First-principles data

Calculations on Co2Pt5Ni3 in C2/m (-0.8% biaxial strain in the (001) plane) with PET-OMat-S (machine-learned potential) yield a total energy per atom referenced to zero strain of 1.740 meV/atom and a mean in-plane stress σ∥ (positive = tensile) of -2.608 GPa. Calculations on NiCoBa2N2 in Pmmm with PET-OMat-S (machine-learned potential) yield a Voigt–Reuss–Hill shear modulus of 36.42 GPa, an aggregate Young's modulus Y (VRH) of 96.40 GPa, a maximum zone-centre phonon frequency ω_max of the modelled cell of 687.5 cm⁻¹, an isotropic Poisson ratio (VRH) of 0.324, a longitudinal acoustic velocity (polycrystalline average) of 4.773 km/s and a vt (polycrystal) of 2.438 km/s. Calculations on Sr3LiPd3 in Cmcm with r²SCAN yield a longest Sr bond length in the first coordination shell of 3.916 Å. With GGA-PBEsol, we obtain for Cu3FeTa4 in Pmmm (at the lattice parameters of Hf4FeCu3) a D(E) averaged from about 0.2 eV below to about 0.2 eV above EF of 0.736 states/eV per atom, a spin polarisation near the Fermi level of 33.65 % and a maximum spin magnetic moment on a single atom of 1.363 Bohr magnetons. With HSE, we obtain for MnMoAs2 in Pmn21 (spins up-down-up-down) a computed band gap of 0.0 eV. With PET-MAD-S 1.6 (machine-learned potential), we obtain for V2NbTiN4 in P4/mmm ((110) in-plane biaxial strain of -2%) a volume per atom of 9 Å³ per atom. With EAM (force field), we obtain for Co5Cu7 in Cmmm a volume per atom of 12 Å³ per atom. With r²SCAN, we obtain for Ga2Pt2ScIn in P-3m1 (under 2.5 GPa pressure) a volume per atom of 17 Å³ per atom.